V5W4Cr in P4/mmm, (110) surface plane, 8.5 Å thick film by PET-OMat-S (machine-learned potential) → surface energy 2.84 J/m²
Li4SnO4 in Cmcm by rigid-ion Morse (force field) → elastic Debye temperature 480.6 K